Calculated properties

1. Y4PtSe3 in I4/mmm: r2SCAN meta-GGA volume scaling exponent of the magnetic moment 4.74, bulk modulus B 74.6 GPa